Relaxed structures from a DFT study of these cases:
- an O vacancy with added NH near the interface of amorphous SiO2 on amorphous InGaZnO4 (model 2)
- an O vacancy near the interface of amorphous SiO2 on amorphous InGaZnO4 (model 2)

They can include metastable forms and reference structures, such as a clean host or a free molecule. Learned potentials proposed many of the starting structures, and made any amorphous part.

A periodic cell (Ga20HIn20NO149Si35Zn20, charge +5, net moment 1 μB), relaxed in r2SCAN:
246
Lattice="11 0 0 0 11 0 0 0 26.7144" pbc="T T T"
O 1.717 6.912 0.115
O 5.868 0.87 0.349
O 7.033 3.119 0.317
Zn 4.803 10.32 0.325
O 7.03 6.448 0.453
Zn 10.039 3.003 0.56
Zn 3.416 7.713 0.746
N 9.994 7.744 0.671
O 6.1 8.792 0.931
O 8.547 10.868 1.02
H 0.995 4.568 1.075
Zn 7.477 1.476 1.522
O 0.591 3.817 1.535
Zn 2.07 2.418 1.639
Ga 1.694 10.498 1.551
Zn 0.721 7.172 1.714
O 4.276 6.469 1.756
O 3.531 10.671 1.771
O 9.091 2.5 2.137
O 1.076 8.954 2.35
In 7.647 9.649 2.377
O 1.049 0.965 2.492
In 6.166 6.749 2.483
O 3.19 3.378 2.763
O 8.027 7.683 2.81
O 1.432 6.113 3.079
O 6.468 2.001 3.224
Zn 10.146 1.303 3.313
In 3.387 5.38 3.297
O 6.322 4.906 3.442
Ga 4.316 10.411 3.436
In 7.93 3.652 3.493
O 9.431 5.145 3.624
In 0.394 4.386 3.695
O 6.152 10.29 3.692
Zn 4.62 2.531 3.776
O 8.76 10.925 3.844
O 3.38 8.982 4.063
Ga 8.906 6.808 4.232
Ga 1.504 8.704 4.155
O 4.72 6.703 4.438
O 3.742 0.832 4.48
Ga 7.2 0.886 4.592
Zn 1.714 1.192 4.605
O 0.118 2.495 4.589
O 10.382 7.798 4.745
Zn 9.817 9.724 4.993
O 0.777 10.278 4.962
O 8.394 2.402 5.1
O 4.171 4.079 5.099
Ga 5.656 5.292 5.216
O 7.436 6.871 5.355
O 1.368 4.883 5.531
Ga 3.868 7.94 5.634
O 1.942 7.833 5.753
Zn 6.994 8.727 5.984
O 6.228 1.135 6.138
Ga 2.712 3.863 6.283
O 2.421 1.997 6.414
In 9.768 3.234 6.382
O 6.742 4.513 6.424
In 0.37 6.56 6.431
O 5.149 9.179 6.36
In 4.368 0.273 6.54
O 8.612 9.734 6.506
O 9.566 5.377 6.654
Ga 0.999 9.896 6.817
Ga 7.811 5.87 7.127
O 4.223 6.736 7.086
Zn 6.663 2.706 7.239
O 10.905 0.356 7.315
O 2.683 10.243 7.367
O 0.005 8.541 7.592
Zn 8.917 0.351 7.722
Ga 1.125 1.649 7.737
O 0.195 3.22 7.833
O 7.468 7.628 7.798
O 8.487 2.248 8.03
O 3.07 4.284 8.023
Zn 5.513 7.787 8.054
Ga 9.079 8.585 8.093
O 1.164 6.13 8.441
Ga 3.108 6.177 8.478
O 4.643 0.675 8.627
Zn 3.651 2.644 8.908
O 5.752 3.083 8.909
O 7.43 5.274 8.961
Zn 0.47 4.512 9.209
O 9.824 7.202 9.222
O 8.488 9.978 9.183
O 2.014 1.481 9.316
In 3.572 9.925 9.295
Ga 0.672 7.835 9.354
O 2.57 7.968 9.376
O 5.249 8.648 9.693
Ga 8.846 2.661 9.849
O 4.466 5.971 9.795
Ga 5.835 4.667 9.865
Ga 8.738 5.961 10.041
O 10.204 1.442 10.158
O 9.664 4.34 10.341
In 5.564 1.438 10.414
Zn 9.821 10.582 10.522
O 0.263 9.229 10.603
Ga 0.904 1.937 10.693
In 7.06 8.969 10.72
O 4.153 2.983 10.818
O 1.242 3.783 10.938
O 7.569 2.126 11.096
Ga 4.211 7.194 11.23
O 3.512 10.787 11.179
O 8.174 7.129 11.335
O 6.141 10.751 11.476
O 6.307 4.876 11.63
Ga 2.979 3.98 11.726
O 8.698 9.77 11.938
In 1.704 10.058 11.899
Zn 10.737 4.649 12.139
O 0.152 6.505 12.076
O 5.682 7.955 12.224
O 3.037 8.321 12.18
O 0.97 1.034 12.253
O 3.329 5.739 12.262
In 9.84 8.078 12.497
Zn 7.105 3.424 12.598
In 7.587 0.411 12.82
In 4.526 9.8 12.871
In 6.966 6.376 12.99
Zn 1.752 7.06 13.026
O 2.693 3.447 13.449
O 8.281 4.686 13.545
O 0.583 8.928 13.493
O 6.31 2.036 13.62
O 10.56 3.559 13.737
O 9.2 0.781 13.943
O 2.633 10.439 13.924
In 1.093 2.092 14.008
O 8.527 7.403 14.043
O 5.82 10.659 14.233
In 3.599 5.08 14.347
O 5.463 6.118 14.531
Si 9.31 4.096 14.678
Si 1.344 9.822 14.668
Si 5.74 1.161 14.887
O 2.234 6.551 14.957
O 0.345 0.044 15.073
Si 9.7 10.982 15.231
O 4.27 1.652 15.325
O 9.12 9.489 15.33
O 8.525 2.977 15.509
Si 8.341 8.095 15.508
O 4.14 8.157 15.656
O 6.732 8.15 15.743
O 1.734 2.507 15.832
O 9.862 5.135 15.79
Si 5.444 7.203 15.788
O 1.618 8.93 15.963
O 6.754 1.192 16.143
Si 2.628 7.682 16.085
Si 3.253 2.482 16.264
O 3.856 4.088 16.263
O 9.342 0.728 16.604
Si 8.169 1.833 16.591
O 8.925 7.306 16.768
O 5.227 6.262 17.087
Si 9.453 5.841 17.199
O 6.113 3.831 17.472
Si 4.811 4.748 17.473
O 2.606 7.217 17.615
O 3.292 1.973 17.775
O 8.159 2.414 18.082
O 8.324 5.06 18.06
O 10.715 6.048 18.166
O 0.84 0.765 18.265
Si 7.414 3.784 18.448
Si 2.076 1.718 18.808
O 4.011 4.656 18.846
O 9.871 9.749 18.942
Si 2.618 7.755 19.154
Si 10.857 0.005 19.317
O 1.421 3.113 19.298
O 2.953 9.327 19.28
Si 10.896 6.449 19.727
O 1.213 7.364 19.832
O 2.848 0.924 19.999
O 6.909 3.686 19.959
O 3.736 6.971 19.999
O 9.97 1.094 20.154
Si 3.819 5.396 20.281
O 9.695 7.399 20.283
Si 9.259 8.954 20.253
O 7.634 9.053 20.371
O 0.853 10.334 20.412
Si 2.445 10.405 20.385
O 0.029 5.048 20.563
Si 1.206 3.927 20.674
O 2.553 4.745 21.028
O 5.082 5.204 21.221
Si 6.377 4.286 21.343
O 5.448 10.074 21.352
O 7.707 0.534 21.498
Si 9.332 0.52 21.531
Si 7.041 10.034 21.527
O 9.657 9.892 21.577
O 0.974 2.801 21.834
O 7.541 5.306 21.79
O 2.926 10.116 21.892
O 5.927 3.07 22.333
Si 4.376 10.32 22.52
O 9.935 1.382 22.778
O 4.633 0.794 23.125
Si 0.332 2.126 23.128
O 7.267 9.533 23.072
Si 8.113 5.829 23.176
O 8.655 7.349 23.269
O 9.402 4.881 23.439
Si 5.107 2.284 23.454
O 4.48 9.232 23.721
O 1.194 1.032 24.039
O 3.732 3.014 24.031
Si 8.314 8.748 23.991
O 0.274 3.323 24.247
O 7.001 5.579 24.321
O 9.64 9.566 24.441
O 2.809 7.19 24.477
Si 10.452 4.652 24.597
O 6.117 2.215 24.743
O 0.441 5.925 24.743
Si 3.964 8.267 24.858
Si 1.888 6.21 25.376
Si 3.219 3.315 25.519
O 5.177 7.386 25.521
O 7.577 8.513 25.462
Si 1.027 1.115 25.643
O 2.571 4.762 25.676
O 9.634 4.432 26.02
In 7.568 4.797 26.03
O 10.492 1.537 26.07
In 9.67 10.589 26.112
O 2.153 2.19 26.228
O 3.516 9.149 26.179
Si 5.814 2.294 26.32
Si 6.49 7.78 26.377
O 9.615 7.121 26.509
O 1.092 10.698 26.492
O 4.451 3.146 26.559

A periodic cell (Ga20HIn20NO149Si35Zn20, charge +3, net moment 1 μB), relaxed in r2SCAN:
246
Lattice="11 0 0 0 11 0 0 0 26.7144" pbc="T T T"
O 1.549 6.929 0.077
O 5.695 1.054 0.316
O 7.004 3.239 0.282
Zn 4.829 10.398 0.347
Zn 10.024 2.945 0.487
O 6.977 6.564 0.648
O 8.314 0.138 0.859
H 0.936 4.561 1.017
Zn 3.045 7.85 0.999
O 6.096 8.908 0.982
N 9.527 8.826 1.375
Zn 7.369 1.621 1.485
O 0.568 3.807 1.503
Ga 1.804 10.538 1.525
Zn 2.065 2.436 1.579
O 9.688 7.528 1.555
Zn 0.492 7.071 1.651
O 4.128 6.546 1.761
O 3.608 10.844 1.825
O 9.075 2.624 2.126
O 1.506 8.819 2.185
In 7.781 9.735 2.278
O 1.056 0.954 2.478
In 5.967 6.907 2.556
O 3.141 3.37 2.768
O 1.377 6.119 3.055
Zn 10.125 1.357 3.228
O 6.426 2.07 3.234
In 3.324 5.379 3.288
Ga 4.416 10.521 3.441
In 7.868 3.715 3.467
O 6.295 5.011 3.462
O 7.522 7.979 3.462
In 0.314 4.411 3.635
O 9.349 5.188 3.684
O 6.238 10.367 3.744
Zn 4.599 2.595 3.778
O 8.818 0.009 3.857
Ga 1.675 8.722 4.037
O 3.507 9.091 4.122
Ga 8.725 6.793 4.321
O 3.772 0.889 4.515
Zn 1.706 1.216 4.532
O 0.084 2.513 4.544
O 4.647 6.716 4.453
Ga 7.228 0.939 4.566
O 10.221 7.729 4.829
O 0.79 10.208 4.841
Zn 9.803 9.677 4.912
O 8.33 2.487 5.099
O 4.127 4.127 5.085
Ga 5.66 5.347 5.256
Zn 6.924 8.803 5.391
O 1.283 4.845 5.519
O 7.311 6.731 5.593
O 1.936 7.805 5.638
Ga 3.861 7.953 5.655
O 6.295 1.06 6.164
Ga 2.662 3.844 6.237
In 9.776 3.231 6.339
O 5.228 9.152 6.321
O 2.351 1.982 6.367
In 0.32 6.553 6.354
O 8.527 9.606 6.414
In 4.407 0.226 6.498
O 6.607 4.452 6.523
Ga 1.001 9.843 6.702
O 9.54 5.324 6.752
O 4.244 6.774 7.097
O 10.88 0.289 7.21
Zn 6.658 2.65 7.237
Ga 7.758 5.76 7.218
O 2.7 10.14 7.278
O 0.017 8.511 7.541
Zn 8.831 0.272 7.583
Ga 1.077 1.59 7.684
O 0.149 3.151 7.848
Zn 5.655 7.894 7.886
O 8.484 2.17 7.998
O 3.052 4.238 7.981
Ga 9.055 8.517 7.988
O 7.525 7.455 8.112
O 1.202 6.119 8.357
Ga 3.147 6.126 8.433
O 4.625 0.609 8.578
Zn 3.627 2.596 8.862
O 5.718 2.994 8.919
O 7.492 5.033 9.033
Zn 0.497 4.51 9.132
O 8.506 9.935 9.095
O 9.892 7.192 9.238
In 3.567 9.864 9.227
O 1.994 1.405 9.252
Ga 0.701 7.811 9.291
O 2.602 7.903 9.412
O 5.229 8.571 9.63
Ga 8.853 2.639 9.792
O 4.452 5.861 9.785
Ga 5.834 4.58 9.878
Ga 8.783 5.93 9.976
O 10.204 1.417 10.155
O 9.715 4.305 10.319
In 5.525 1.367 10.386
Zn 9.851 10.533 10.401
O 0.324 9.234 10.535
Ga 0.912 1.922 10.633
In 7.092 8.885 10.595
O 4.095 2.886 10.795
O 1.268 3.765 10.883
O 7.58 2.091 11.067
Ga 4.207 7.204 11.107
O 3.565 10.752 11.118
O 8.195 7.059 11.296
O 6.182 10.68 11.397
Ga 2.995 3.98 11.676
O 6.229 4.798 11.668
O 8.729 9.717 11.842
In 1.744 10.05 11.846
Zn 10.751 4.607 12.078
O 0.173 6.465 12.101
O 5.704 7.91 12.139
O 1.022 1.027 12.201
O 3.327 5.736 12.228
O 3.068 8.308 12.154
In 9.861 8.042 12.432
Zn 7.126 3.372 12.577
In 7.636 0.379 12.701
In 4.581 9.749 12.794
In 6.976 6.341 12.923
Zn 1.793 7.031 12.991
O 2.74 3.43 13.407
O 0.602 8.911 13.445
O 8.307 4.654 13.506
O 6.31 1.965 13.572
O 10.586 3.518 13.698
O 9.202 0.742 13.892
In 1.148 2.077 13.948
O 2.658 10.427 13.868
O 8.539 7.383 13.994
O 5.871 10.576 14.182
In 3.655 5.054 14.294
O 5.505 6.104 14.487
Si 9.338 4.063 14.633
Si 1.369 9.805 14.607
Si 5.762 1.074 14.832
O 0.364 0.021 15.029
O 2.303 6.524 14.951
Si 9.719 10.958 15.179
O 4.275 1.497 15.303
O 9.151 9.461 15.302
O 8.518 2.961 15.461
Si 8.388 8.058 15.467
O 4.208 8.129 15.663
O 1.784 2.491 15.777
O 9.911 5.077 15.762
Si 5.498 7.152 15.767
O 6.789 8.094 15.761
O 1.671 8.918 15.902
O 6.755 1.173 16.106
Si 2.684 7.676 16.06
Si 3.299 2.402 16.216
O 4.031 3.955 16.16
O 9.351 0.715 16.546
Si 8.173 1.816 16.544
O 9.018 7.273 16.71
O 5.299 6.158 17.031
Si 9.474 5.791 17.16
Si 4.775 4.691 17.469
O 2.645 7.262 17.602
O 3.265 1.942 17.747
O 5.999 3.773 17.9
O 8.276 5.025 17.934
O 8.16 2.388 18.035
O 10.686 5.959 18.196
O 0.806 0.735 18.276
Si 7.488 3.751 18.548
O 3.645 4.757 18.593
Si 2.054 1.689 18.794
O 9.846 9.705 18.995
Si 2.627 7.76 19.149
O 1.399 3.072 19.316
O 2.988 9.321 19.307
Si 10.838 10.968 19.347
Si 10.909 6.426 19.736
O 1.192 7.39 19.768
O 2.847 0.91 19.98
O 3.694 6.935 20.022
Si 3.788 5.335 20.109
O 9.943 1.048 20.18
O 7.42 3.673 20.15
O 9.703 7.354 20.314
Si 9.259 8.913 20.328
O 0.866 10.306 20.413
Si 2.457 10.399 20.404
O 7.639 8.985 20.5
O 5.254 5.035 20.598
O 0.127 5.057 20.601
Si 1.258 3.889 20.704
O 2.667 4.634 21.026
Si 6.484 4.319 21.299
O 5.46 9.983 21.501
O 7.706 0.465 21.58
Si 9.331 0.485 21.582
O 9.691 9.862 21.624
Si 7.053 9.958 21.677
O 0.993 2.795 21.87
O 7.334 5.517 21.948
O 2.931 10.126 21.909
O 5.851 3.205 22.294
Si 4.351 10.37 22.6
O 9.938 1.389 22.781
O 4.605 0.907 23.012
Si 0.322 2.13 23.164
O 7.298 9.482 23.215
Si 8.078 5.89 23.309
Si 5.058 2.384 23.418
O 9.331 4.858 23.434
O 8.733 7.367 23.396
O 4.372 9.428 23.91
O 1.211 1.056 24.046
O 3.671 3.089 23.986
Si 8.421 8.776 24.138
O 0.211 3.33 24.265
O 7.047 5.63 24.512
O 2.844 7.256 24.55
O 9.682 9.681 24.53
Si 10.441 4.707 24.565
O 0.444 5.977 24.564
O 6.067 2.305 24.69
Si 3.969 8.339 25.004
Si 1.823 6.28 25.349
Si 3.174 3.401 25.484
O 5.286 7.529 25.5
O 2.456 4.807 25.637
O 7.746 8.463 25.622
Si 1.052 1.099 25.657
O 9.728 4.542 26.057
O 10.542 1.427 26.162
O 2.172 2.229 26.206
Si 5.771 2.452 26.264
In 7.704 4.996 26.259
O 3.521 9.145 26.353
In 9.822 10.294 26.445
O 4.439 3.36 26.485
Si 6.525 7.874 26.471
O 1.287 10.698 26.47

A periodic cell (Ga20HIn20NO149Si35Zn20, charge +4), relaxed in r2SCAN:
246
Lattice="11 0 0 0 11 0 0 0 26.7144" pbc="T T T"
O 1.634 6.767 0.205
O 5.943 0.862 0.305
O 7.037 3.15 0.333
Zn 4.866 10.317 0.349
Zn 10.06 2.897 0.5
O 7.017 6.482 0.503
N 10.14 8.012 0.476
H 0.914 4.604 1.036
Zn 3.088 7.824 1.001
O 6.111 8.807 0.992
O 8.602 10.846 1.084
Zn 7.528 1.444 1.469
O 0.571 3.825 1.503
Ga 1.838 10.56 1.51
Zn 2.077 2.467 1.575
Zn 0.442 7.177 1.717
O 4.177 6.533 1.784
O 3.649 10.841 1.799
O 9.108 2.498 2.12
O 1.483 8.87 2.21
In 7.673 9.648 2.406
O 1.09 0.966 2.47
In 6.076 6.789 2.472
O 3.109 3.406 2.81
O 7.924 7.693 2.917
O 1.332 6.183 3.076
O 6.459 1.995 3.205
Zn 10.164 1.288 3.272
In 3.303 5.429 3.311
In 7.902 3.646 3.423
O 6.313 4.931 3.432
Ga 4.405 10.5 3.448
In 0.372 4.39 3.643
Zn 4.624 2.594 3.743
O 9.397 5.123 3.662
O 6.215 10.306 3.768
O 8.804 10.947 3.889
Ga 1.663 8.734 4.073
O 3.504 9.069 4.119
Ga 8.834 6.773 4.259
O 3.781 0.889 4.501
Zn 1.743 1.237 4.546
O 4.69 6.707 4.455
Ga 7.222 0.908 4.593
O 0.113 2.5 4.56
O 10.297 7.76 4.785
O 0.807 10.238 4.878
Zn 9.832 9.689 4.974
O 8.354 2.455 5.09
O 4.175 4.094 5.098
Ga 5.669 5.305 5.204
O 7.377 6.833 5.419
O 1.369 4.885 5.496
O 1.964 7.839 5.686
Ga 3.902 7.956 5.659
Zn 7.006 8.729 5.974
O 6.271 1.107 6.168
In 9.768 3.254 6.335
Ga 2.711 3.863 6.258
O 2.407 2.001 6.393
In 0.366 6.572 6.366
O 5.181 9.177 6.423
In 4.391 0.274 6.528
O 6.697 4.515 6.465
O 8.627 9.709 6.507
O 9.561 5.378 6.686
Ga 1.018 9.877 6.744
Ga 7.795 5.857 7.145
O 4.22 6.752 7.108
O 10.91 0.333 7.248
Zn 6.668 2.705 7.229
O 2.694 10.224 7.332
O 0.031 8.54 7.572
Zn 8.913 0.346 7.682
Ga 1.11 1.635 7.698
O 0.173 3.201 7.814
O 7.48 7.616 7.853
O 8.489 2.236 8.019
O 3.051 4.27 8.011
Zn 5.53 7.799 8.058
Ga 9.093 8.582 8.081
O 1.171 6.139 8.399
Ga 3.108 6.157 8.467
O 4.637 0.67 8.62
Zn 3.642 2.633 8.89
O 5.751 3.073 8.914
O 7.439 5.251 8.982
Zn 0.479 4.514 9.156
O 9.845 7.216 9.231
O 8.492 9.977 9.174
O 2.003 1.46 9.28
Ga 0.686 7.84 9.325
In 3.562 9.926 9.272
O 2.58 7.957 9.4
O 5.224 8.624 9.72
Ga 8.852 2.661 9.825
O 4.454 5.946 9.795
Ga 5.836 4.661 9.864
Ga 8.756 5.965 10.028
O 10.208 1.442 10.148
O 9.678 4.34 10.325
In 5.564 1.439 10.401
Zn 9.828 10.58 10.501
O 0.274 9.236 10.586
Ga 0.912 1.941 10.662
In 7.068 8.965 10.703
O 4.126 2.956 10.809
O 1.251 3.789 10.905
O 7.579 2.128 11.089
Ga 4.208 7.228 11.185
O 3.517 10.784 11.162
O 8.175 7.122 11.326
O 6.148 10.751 11.46
O 6.279 4.866 11.64
Ga 2.984 3.998 11.705
O 8.704 9.77 11.926
In 1.708 10.062 11.884
Zn 10.747 4.643 12.106
O 0.153 6.502 12.089
O 0.98 1.043 12.229
O 5.686 7.959 12.219
O 3.043 8.331 12.184
O 3.327 5.755 12.251
In 9.842 8.076 12.484
Zn 7.112 3.423 12.587
In 7.595 0.419 12.796
In 4.533 9.804 12.855
In 6.956 6.377 12.976
Zn 1.762 7.06 13.017
O 2.694 3.459 13.43
O 8.282 4.692 13.531
O 0.583 8.933 13.482
O 6.306 2.037 13.609
O 10.562 3.561 13.714
O 9.2 0.795 13.928
O 2.631 10.453 13.912
In 1.1 2.098 13.98
O 8.517 7.412 14.03
O 5.823 10.659 14.226
In 3.601 5.085 14.335
O 5.465 6.119 14.531
Si 9.316 4.103 14.658
Si 1.344 9.829 14.654
Si 5.74 1.162 14.877
O 2.242 6.557 14.96
O 0.34 0.047 15.06
Si 9.697 10.994 15.216
O 4.268 1.644 15.323
O 9.102 9.505 15.311
O 8.527 2.989 15.493
Si 8.344 8.101 15.497
O 4.147 8.159 15.668
O 1.728 2.506 15.809
O 9.875 5.14 15.768
Si 5.446 7.196 15.793
O 6.739 8.136 15.76
O 1.625 8.94 15.95
O 6.754 1.206 16.134
Si 2.631 7.691 16.088
Si 3.243 2.473 16.257
O 3.855 4.076 16.252
O 9.338 0.74 16.589
Si 8.17 1.85 16.58
O 8.966 7.323 16.744
O 5.218 6.248 17.086
Si 9.459 5.846 17.176
O 6.085 3.817 17.519
Si 4.788 4.739 17.477
O 2.594 7.238 17.621
O 3.259 1.96 17.766
O 8.297 5.081 18.003
O 8.165 2.436 18.068
O 10.707 6.021 18.166
O 0.813 0.749 18.279
Si 7.418 3.802 18.452
Si 2.052 1.703 18.814
O 3.953 4.659 18.827
O 9.866 9.714 18.948
Si 2.593 7.757 19.168
O 1.4 3.098 19.305
O 2.928 9.325 19.314
Si 10.83 10.986 19.335
Si 10.875 6.431 19.729
O 1.182 7.362 19.829
O 2.838 0.919 20
O 6.985 3.73 19.983
O 3.703 6.96 20.008
O 9.908 1.059 20.147
Si 3.795 5.382 20.277
O 9.661 7.369 20.273
Si 9.226 8.927 20.256
O 7.601 9.022 20.37
O 0.834 10.349 20.442
Si 2.428 10.41 20.421
O 0.018 5.034 20.564
Si 1.189 3.907 20.688
O 2.542 4.722 21.036
O 5.084 5.193 21.174
Si 6.398 4.314 21.357
O 5.403 9.98 21.404
O 7.659 0.481 21.51
Si 9.285 0.485 21.538
O 9.629 9.861 21.571
Si 7.002 9.973 21.556
O 0.948 2.786 21.842
O 7.513 5.365 21.843
O 2.903 10.137 21.928
O 5.941 3.085 22.32
Si 4.352 10.307 22.58
O 9.905 1.365 22.755
O 4.677 0.8 23.097
Si 0.3 2.089 23.13
O 7.232 9.469 23.085
Si 8.113 5.841 23.241
Si 5.138 2.288 23.448
O 8.662 7.354 23.354
O 9.403 4.879 23.45
O 4.381 9.3 23.848
O 1.185 1.001 24.016
O 3.751 2.996 24.019
Si 8.32 8.777 24.045
O 0.228 3.264 24.264
O 7.017 5.547 24.384
O 9.596 9.67 24.423
Si 10.459 4.631 24.603
O 2.786 7.218 24.591
O 6.148 2.24 24.731
O 0.485 5.869 24.713
Si 3.943 8.28 24.986
Si 1.885 6.176 25.441
Si 3.233 3.288 25.508
O 5.212 7.421 25.525
O 7.568 8.581 25.516
Si 1.026 1.068 25.624
O 2.614 4.738 25.668
O 9.672 4.396 26.037
O 10.505 1.374 26.127
In 7.646 4.859 26.118
O 2.136 2.185 26.199
Si 5.853 2.302 26.307
O 3.523 9.127 26.333
In 9.87 10.235 26.314
O 9.64 7.244 26.424
Si 6.494 7.815 26.413
O 1.25 10.663 26.46
O 4.449 3.082 26.563

A periodic cell (Ga20HIn20NO149Si35Zn20, charge +4), relaxed in r2SCAN:
246
Lattice="11 0 0 0 11 0 0 0 26.7144" pbc="T T T"
O 10.587 8.612 0.062
O 7.214 3.146 0.156
O 1.835 6.63 0.233
O 6.037 0.927 0.357
Zn 10.07 3.074 0.498
Zn 4.941 10.398 0.483
N 9.997 7.675 0.621
O 7.146 6.636 0.755
H 1.11 4.564 0.955
Zn 3.102 7.88 1.1
O 6.304 8.984 1.147
O 8.785 0.116 1.259
O 0.719 3.815 1.438
Zn 2.167 2.371 1.539
Ga 1.852 10.476 1.488
Zn 7.549 1.625 1.55
Zn 0.551 6.956 1.634
O 4.33 6.694 1.826
O 3.654 10.905 1.871
O 9.111 2.791 2.166
O 1.534 8.771 2.164
O 9.518 8.383 2.297
O 1.117 0.923 2.432
In 7.907 9.695 2.516
O 3.235 3.332 2.725
In 6.139 6.832 2.738
Zn 10.181 1.312 2.94
In 3.539 5.332 3.134
O 1.543 6.106 3.125
O 6.077 4.834 3.246
O 6.519 2.062 3.279
In 7.837 3.876 3.549
In 0.364 4.411 3.518
Ga 4.415 10.467 3.497
O 9.424 5.327 3.564
Zn 4.694 2.601 3.694
Ga 9.319 7.172 3.658
O 6.277 10.345 3.842
O 8.854 0.194 3.98
O 7.55 7.809 3.958
Ga 1.435 8.559 4.05
O 3.401 9.058 4.079
O 0.101 2.473 4.405
Zn 1.747 1.128 4.493
O 3.875 0.908 4.56
Ga 7.29 1.048 4.641
O 4.711 6.703 4.577
O 10.718 7.716 4.706
O 0.909 10.237 4.842
O 3.894 4.102 5.186
O 8.252 2.71 5.276
Zn 6.962 9.001 5.439
Zn 10.009 10.587 5.404
O 0.968 4.694 5.632
Ga 3.864 8.053 5.591
Ga 5.009 5.397 5.851
O 1.997 7.9 5.865
In 10.026 3.314 6.149
O 6.433 1.019 6.32
Ga 2.432 3.77 6.3
O 6.586 4.686 6.35
O 5.191 9.188 6.328
O 2.279 1.925 6.387
In 0.28 6.545 6.394
O 8.504 9.83 6.409
In 4.415 0.303 6.546
O 9.509 5.311 6.732
Ga 1.186 9.64 6.669
O 10.959 0.105 7.121
O 4.266 6.646 7.127
O 7.518 7.532 7.113
Zn 6.74 2.861 7.166
Ga 7.816 5.717 7.229
O 2.757 10.235 7.353
O 10.934 8.475 7.504
Zn 7.968 0.287 7.657
Ga 1.031 1.429 7.706
Zn 5.714 7.887 7.821
Ga 8.978 8.58 7.838
O 0.047 2.99 7.891
O 2.919 4.283 8.007
O 8.275 2.121 8.166
O 1.046 6.078 8.456
Ga 3.013 6.211 8.515
O 4.644 0.677 8.629
O 5.658 3.173 8.817
Zn 3.563 2.623 8.869
O 7.251 5.466 9.011
Zn 0.47 4.378 9.131
O 9.635 7.217 9.111
O 8.263 9.837 9.069
O 2.448 7.977 9.238
O 1.959 1.395 9.283
Ga 0.529 7.799 9.26
In 3.607 9.841 9.252
O 5.326 8.621 9.476
Ga 8.83 2.565 9.854
Ga 5.704 4.676 9.888
O 4.276 5.917 9.892
Ga 8.702 5.941 10.043
O 10.151 1.329 10.193
In 5.595 1.471 10.338
O 9.584 4.296 10.297
Zn 9.686 10.467 10.327
O 0.121 9.113 10.588
Ga 0.86 1.822 10.678
In 6.971 8.916 10.697
O 4.107 2.937 10.775
O 1.18 3.681 10.929
O 7.527 2.106 11.136
O 3.415 10.625 11.145
O 8.118 7.081 11.347
Ga 4.102 6.997 11.411
O 6.052 10.735 11.428
Ga 2.909 3.852 11.743
O 6.197 4.84 11.655
O 8.617 9.739 11.859
In 1.609 9.93 11.852
Zn 10.661 4.563 12.094
O 0.059 6.423 12.112
O 0.965 0.938 12.246
O 5.589 7.899 12.185
O 2.922 8.186 12.21
O 3.222 5.594 12.367
In 9.776 8.051 12.442
Zn 7.023 3.389 12.63
In 7.531 0.375 12.768
In 4.451 9.758 12.84
In 6.931 6.333 12.992
Zn 1.629 6.954 13.119
O 2.692 3.286 13.459
O 8.259 4.643 13.515
O 0.507 8.854 13.489
O 6.224 1.984 13.631
O 10.525 3.479 13.717
O 9.144 0.741 13.907
O 2.578 10.351 13.894
In 1.053 1.996 14.006
O 8.478 7.387 14.018
O 5.808 10.575 14.198
In 3.543 4.936 14.409
O 5.407 6.047 14.494
Si 1.291 9.748 14.648
Si 9.286 4.051 14.655
Si 5.696 1.065 14.884
O 2.208 6.445 15.027
O 0.29 10.975 15.053
Si 9.639 10.954 15.204
O 9.02 9.48 15.32
O 4.201 1.44 15.356
O 8.452 2.968 15.491
Si 8.31 8.053 15.496
O 9.875 5.089 15.75
O 4.121 8.072 15.667
O 1.717 2.446 15.825
Si 5.41 7.095 15.78
O 6.707 8.03 15.771
O 1.583 8.852 15.935
O 6.707 1.165 16.143
Si 2.608 7.622 16.116
O 3.96 3.887 16.245
Si 3.225 2.33 16.285
O 9.306 0.727 16.567
Si 8.122 1.822 16.583
O 8.989 7.286 16.718
O 5.211 6.109 17.044
Si 9.448 5.801 17.157
Si 4.727 4.646 17.536
O 2.609 7.233 17.66
O 3.218 1.854 17.804
O 5.977 3.756 17.938
O 8.236 5.037 17.902
O 8.133 2.398 18.071
O 10.661 5.957 18.192
O 0.761 0.695 18.339
Si 7.473 3.775 18.568
O 3.642 4.709 18.694
Si 2.011 1.639 18.865
O 9.83 9.655 19.006
Si 2.592 7.724 19.216
O 1.383 3.049 19.336
O 2.92 9.29 19.376
Si 10.787 10.929 19.402
Si 10.865 6.389 19.749
O 1.159 7.335 19.825
O 2.792 0.871 20.062
O 3.678 6.906 20.074
O 9.852 0.992 20.209
O 7.44 3.774 20.166
Si 3.762 5.307 20.207
O 9.653 7.309 20.32
Si 9.209 8.867 20.323
O 7.586 8.933 20.445
O 0.802 10.287 20.495
Si 2.395 10.36 20.486
O 0.058 5.009 20.591
Si 1.208 3.866 20.721
O 5.202 4.995 20.77
O 2.595 4.631 21.083
Si 6.529 4.357 21.367
O 5.366 9.83 21.433
O 7.616 0.382 21.608
Si 9.245 0.433 21.619
O 9.606 9.806 21.634
Si 6.959 9.868 21.626
O 0.925 2.761 21.866
O 7.36 5.574 22.012
O 2.877 10.073 21.989
O 6.048 3.166 22.355
Si 4.342 10.294 22.59
O 9.861 1.383 22.788
O 4.707 0.839 22.855
Si 0.25 2.125 23.167
O 7.132 9.355 23.166
Si 5.215 2.254 23.372
Si 8.123 5.955 23.366
O 9.42 4.981 23.459
O 8.771 7.437 23.496
O 1.162 1.059 24.038
O 3.844 2.957 23.955
O 4.4 9.46 23.977
Si 8.334 8.865 24.115
O 0.183 3.335 24.262
O 9.458 9.984 24.343
Si 10.516 4.76 24.592
O 7.098 5.67 24.572
O 6.196 2.03 24.654
O 0.621 5.939 24.662
O 2.968 7.281 24.667
Si 4.065 8.389 25.111
Si 3.364 3.295 25.443
Si 2.03 6.191 25.413
O 2.746 4.742 25.519
Si 1.1 1.138 25.65
O 5.403 7.633 25.654
O 7.796 8.64 25.686
O 9.781 4.633 26.076
O 10.597 1.536 26.18
O 2.266 2.223 26.167
Si 5.983 2.296 26.217
In 9.699 10.55 26.235
In 7.745 5.038 26.323
O 4.613 3.141 26.464
O 3.598 9.197 26.461
O 1.312 10.748 26.456
Si 6.662 7.958 26.605
